| Crystal | Symmetry | Method | Remark | Mixing enthalpy (reference states: In and Ag, both in space group I4/mmm) [meV/atom] |
|---|---|---|---|---|
| tetragonal InAg3 | I4/mmm | revPBE | doubtful: it includes the strain energy of another functional's geometry | -35.23 |